Simulation summary

Calculations on P on Si's site with added H near the interface of SiO2 on the polar faces of 4H-SiC (0.8 Å into the 4H-SiC from interface 1, the Si face, (0001), of 4H-SiC against SiO2) with HISS (remark: one site in one model; its depth differs with its charge; the same calculation in HSE06 missed its lab check) yield a transition level above valence band of 4H-SiC (+1/0) of 3.19 eV.